1. GeSi2C2Sn (Cm), -1.5% biaxial strain in the (100) plane: PBE average volume per atom 15.2 Å³/atom
2. SiGe2N4 (P21/m), +1.5% biaxial strain in the (001) plane: PET-OMAD-S (machine-learned potential) average volume per atom 11.9 Å³/atom
3. ScTaSiGe (Pmc21): SevenNet-l3i5 (machine-learned potential) incompressibility 149 GPa
4. HfTi3O8 (C2/m): HSE06 calculated smallest direct gap 3.411 eV